Calculated properties

compound & space group & system & method & remark & result & expt. \\
\hline
HfNi7As2 & No. 139 & - & r²SCAN+SOC & - & computed band gap 0.0 eV & - \\
rock-salt GaTe & Fm-3m & Br substituting for Te, 1 in 27 & PBEsol+D3(BJ) & doubtful & density of states within about 0.4 eV of the Fermi level 0.472 states/eV per atom & - \\
Pd5AuCu2 & No. 139 & Pt_Cu, 1 out of 8 & r²SCAN & - & lattice constant a 5.456 Å; lattice constant c 7.832 Å; mean distance from the doped site to its 12 nearest neighbours 2.768 Å; change in volume per atom 0.753 % & - \\
4Hb-TaS2 & - & - & r²SCAN+D3(BJ) & - & lattice constant a 3.341 Å; lattice constant c 23.76 Å & a = 3.332, c = 23.62 Å (4Hb) \\
ordered Hg0.5Zn0.5Se0.75Te0.25 & No. 115 & Zn_Se^{×} (next to 4 Zn), 32-atom cell, chemical potentials of the pure elements & PET-OMat-S (machine-learned potential) & - & formation energy 3.3 eV & - \\
RhPt3Al4 & R3 & Zn substituting for Pt, 1 in 12 & optB88-vdW & - & density of states within about 0.4 eV of the Fermi level 0.350 states/eV per atom & - \\
CdS & No. 160 & H_i^{×}, supercell of 24 atoms & DD-r²SCANH & - & computed gap between filled and empty levels 0.000 eV & - \\
Ca2MgNi2 & Immm & (100) surface, 12.4 Å film & r²SCAN+rVV10 & - & work function 3.2 eV & - \\
Al6BP7 & No. 160 & Va_P^{×} (site 4 of 7), supercell of 56 atoms & SCAN+rVV10 & doubtful & computed widest gap near the Fermi level 0.306 eV & - \\
Cu2GeSe3(100) slab & No. 36 & 11.7 Å thick film & HSEsol & - & computed band gap 1.3 eV & bulk Cu2GeSe3 (Imm2): band gap = 0.8 eV (thermal gap) \\
SrNiIn4(110) slab & No. 63 & 8.6 Å thick film & SOGGA & doubtful: it includes the strain energy of another functional's geometry & surface energy 1.0 J/m2 & - \\
MgZrNi2(110) slab & No. 225 & 4.4 Å thick film & BEEF-vdW & - & surface energy 1.5 J/m2 & - \\
MgLa14Bi & No. 123 & Va_La^{×} (site 5 of 5), supercell of 32 atoms & AM05 & - & density of states within about 0.4 eV of the Fermi level 1.470 states/eV per atom & - \\
ordered Sr0.2Ca0.8O(010) slab & No. 12 & 5.1 Å thick film & HSE06 & - & computed smallest direct gap 2.496 eV & - \\
MgNb3O8 & Cm & Cl substituting for O (site 2 of 8), 12.5% Cl & r²SCAN & - & lattice constant a 13.94 Å; lattice constant b 3.852 Å; lattice constant c 6.649 Å; mean distance from the doped site to its 3 nearest neighbours 2.478 Å; change in volume per atom 6.415 % & - \\
BaCaZn2Sn2 & P-3m1 & neutral Sn-on-Zn antisite, 24-atom cell, from the pure elements & PBEsol & doubtful: it relaxed to a cell whose proportions differ from the given one's by over 8% & formation energy 0.4 eV & - \\
La2FePdO6 & No. 148 & - & HSE12s & not the ground state & largest spin moment on one atom 4.200 μB & - \\
LaAuS2 & No. 57 & Cu_i^{×}, 32-atom cell, chemical potentials of the pure elements & MS1 & doubtful: it includes the strain energy of another functional's geometry & formation energy 1.7 eV & - \\
Ni2CuIn2 & - & (11-20) film, about 8 Å thick (on the ordered crystal's own axes) & BLYP & - & work function 3.8 eV & - \\
AcFBrI & - & freestanding sheet & PBEsol & doubtful & ionization potential 6.6 eV & - \\
MgTe & Pmmn & (010) surface, 14.0 Å film & LDA & - & electron affinity 3.6 eV & - \\
Sr2Pd4AuGa3 & P-4m2 & Zn substituting for Ga (5-fold site), 6.67% Zn & HSEsol & - & density of states within about 0.4 eV of the Fermi level 0.364 states/eV per atom & - \\
Ga5As2Sb3 & I-4m2 & Sn substituting for Sb (site 2 of 2), 1 in 9 & HSE06 & - & computed widest gap near the Fermi level 0.454 eV; computed gap between filled and empty levels 0.000 eV & - \\
ZrP2O6F2 & - & sheet & TASK & - & electron affinity 2.6 eV & - \\